Computed values

According to r2SCAN meta-GGA, orthorhombic Li₂CaTiO₄ [Pmn2₁] has a volume of 11.8 A^3/atom.